First-principles data

CsLaS$_2$ (space group P6$_3$/mmc) by MACE-MPA-0 (machine-learned potential) → bulk modulus 36 GPa
Pb2SeTe, sheet by DFT-LDA (remark: doubtful) → hole mass (harmonic mean over directions) 0.128 m_e
D024 TiPt3 (space group P63/mmc), +1% biaxial strain in the (0001) plane by r2SCAN meta-GGA → energy relative to the unstrained cell 3.923 meV/atom, mean in-plane stress, positive in tension 4.418 GPa
CoGaGe (space group P4/nmm) by WC → theoretical band gap 0.00 eV
TiRh$_2$Ga (space group Fm$\bar{3}$m) by rSCAN → density of states within about 0.2 eV of the Fermi level 0.783 states/eV per atom, mean Fermi velocity 2.669 10⁵ m/s
TaSn$_2$Pt$_2$Se$_{10}$ (space group P$\bar{3}$m1) by HSE06+D3(BJ) → volume 21.7 Å³/atom
Nb$_2$MnFeIr$_2$Al$_2$ (space group P$\bar{4}$m2), +1.5% biaxial strain in (001), no Poisson relaxation by MS1 → magnetic moment 0.12 μB/atom
Sc$_2$FeGa$_4$Sn$_2$ (space group I4/mmm), (001) plane strained biaxially by -0.75% by PBEsol+DMFT → largest lasting moment of a d shell in the paramagnet 0.170 μB, largest instantaneous moment of a d shell 1.714 μB, mass enhancement of the quasiparticles 1.153
PdCrO$_4$ (space group Cmmm), parallel magnetic moments by GGA-PBEsol → density of states within about 0.4 eV of the Fermi level 0.442 states/eV per atom, spin polarisation near the Fermi level 30.03 %, largest spin moment on one atom 1.477 μB
ZnS (space group P6$_3$mc), under uniaxial strain of +1.2% in the [11$\bar{2}$0] direction by r2SCAN meta-GGA → mean transverse strain -0.328 %
Ta$_7$Mo (space group Pmmm) by r2SCAN meta-GGA → density of states within about 0.2 eV of the Fermi level 1.024 states/eV per atom
Mn2HfWO8 (space group Cmmm) by GGA-PBEsol → formation energy -2.30 eV/atom
La$_2$C$_2$As$_4$ClF (space group Pm) by GGA-PBEsol → volume 23.3 Å³/atom
Hf$_6$N$_6$TeS$_2$ (space group P$\bar{3}$1m) by r2SCAN meta-GGA (remark: doubtful) → hole mass (harmonic mean over directions) 0.432 m_e
Sn$_3$VS$_3$Se$_5$ (space group P3m1) by r²SCAN+D3(BJ) (remark: doubtful: it includes the strain energy of another functional's geometry) → formation energy -0.31 eV/atom
Li$_7$Ga (space group P$\bar{1}$) by GGA-PBEsol → lowest optical phonon at the zone centre (negative if imaginary) 107.7 cm⁻¹
Mg$_2$ZnSnO$_4$ (space group C2/m) by WC → hole mass (harmonic mean over directions) 1.222 m_e
C$_4$H$_{16}$Cl$_4$FeN$_2$ (space group P2$_1$/c), P = 0.5 GPa by HSE06+D3(BJ) → largest spin moment on one atom 3.595 μB
C22H25Br2NO2S2Pb (space group P-1) by r²SCAN+D3(BJ) → formation energy -0.09 eV/atom
Cs$_2$MoF$_6$ (space group P$\bar{3}$m1) by TPSS → magnetic moment 0.22 μB/atom
Pb$_2$Se$_3$ (space group C2/c) by M06-SX → theoretical smallest direct gap 1.282 eV
IrRu$_4$Ag (space group P3m1), in the unit cell of IrCo$_4$Ag by optB86b-vdW → density of states within about 0.2 eV of the Fermi level 0.767 states/eV per atom
Nb$_2$MnPd$_9$ (space group P4/mmm) by GGA-PBEsol → volume 14.8 Å³/atom
ordered Fe$_3$Ga$_{0.5}$Al$_{0.5}$ (space group P4/mmm) by GGA-PBEsol (remark: without LO-TO splitting) → highest zone-center phonon 360 cm-1
Hf$_3$S$_4$SeTe (space group P3m1), +1.6% biaxial strain in (0001), no Poisson relaxation by r²SCAN+D3(BJ) → mean distance to the nearest neighbour 2.612 Å, shortest distance from Te to its first shell of neighbours 2.863 Å, longest distance from Te to its first shell of neighbours 2.863 Å
rock-salt TaC (space group Fm-3m), -3.6% biaxial strain in the (111) plane, other dimensions held by LAK → density of states within about 0.2 eV of the Fermi level 0.270 states/eV per atom, mean Fermi velocity 10.90 10⁵ m/s, energy relative to the unstrained cell 80.24 meV/atom, mean in-plane stress, positive in tension -33.83 GPa
Pb3ZrTiRuO9 (space group Amm2), +2.4% biaxial strain in the (100) plane by GGA-PBEsol (remark: doubtful: the k-mesh, or the interpolation on it, may be too coarse) → magnetic moment 0.06 μB/atom
CoRuAgCu (space group Pmm2) by r²SCAN+rVV10 → formation energy 0.41 eV/atom
W$_3$NbSe$_8$ (space group P$\bar{6}$m2) by rev-vdW-DF2 → formation energy -0.62 eV/atom
L12 Ni$_3$Au by EAM (force field) → bulk modulus 146 GPa
CdZn$_2$SSe$_2$ (space group Imm2) by LAK → theoretical smallest direct gap 2.120 eV
CdAl$_2$O$_4$ (space group P$\bar{4}$2m), in the unit cell of CdGa$_2$O$_4$ by rSCAN → theoretical smallest direct gap 2.648 eV